At the r2SCAN+rVV10 level, hexagonal Pd₂Si(0001)/GaSe(0001) [P6₃/mmc] shows a minimum atom–atom distance between film and substrate of 2.59 Å and an interfacial dipole energy of 0.63 eV.
At the r2SCAN+rVV10 level, tetragonal Ti₅Si₄(001)/hexagonal ScB₂(11-20) shows an ideal work of separation (W_sep) of 3.57 J/m2, a minimum atom–atom distance between film and substrate of 1.99 Å and a contact potential difference V_CPD of -0.19 eV.
At the r2SCAN+rVV10 level, ferroelectric orthorhombic ZrO₂(100)/hexagonal AlN(10-10) shows an ideal work of separation (W_sep) of 2.35 J/m2, a minimum atom–atom distance between film and substrate of 1.79 Å and an interfacial dipole energy of 0.19 eV.
At the r2SCAN+rVV10 with HSE06 band edges level, a film of trigonal HfS₂(0001) on hexagonal BeO(11-20) shows a VBO (HfS₂ relative to BeO) of 1.52 eV and a CBO (HfS₂ relative to BeO) of -6.23 eV.
According to r2SCAN with HSE06 band edges, the ScRh–F-terminated diamond(001) interface (remark: this method failed its lab check) has an n-SBH of 0.37 eV and a p-SBH of 4.93 eV.
At the r2SCAN+rVV10 level, R3m MoS2(0001) on R-3 ZnSnF6(01-12) shows an ideal work of separation (W_sep) of 0.19 J/m2, a minimum atom–atom distance between film and substrate of 2.92 Å and an interfacial dipole energy of -0.18 eV.
At the r2SCAN+rVV10 level, monolayer TiS3 on Tl(0001) shows an unrelaxed work of separation W_sep of 0.568 J/m2, an interlayer distance of 3.065 Å, a WF of the contact of 3.606 eV and a vacuum level (VL) shift due to the added sheet of 1.318 eV.
According to r2SCAN with HSE06 band edges, TiNi2Ga on BeTe(110) (remark: this method failed its lab check) has an n-SBH of 1.57 eV and a p-SBH of 0.84 eV.